Calculated properties

crystal; system; theory; remark; change in slab spin moment due to the molecular overlayer (ferromagnetic state) [μB per molecule]
bare Ni(111); ordered monolayer of the carboxylic acid C12H25NO2 (R-COOH → RCOO* + ½ H2, R = 11-aminoundecyl), 3.85 molecules per nm², 1 per cell; rev-vdW-DF2; "not checked against measurements; uncertain by about 0.2 μB"; 0.1